DFT results

Calculations on SiGe (Cm) (-3% uniaxial strain along [100]) with DFT-PBEsol yield a longest Ge–neighbour distance in the first coordination sphere of 2.458 angstrom and an average transverse strain of 0.702 %.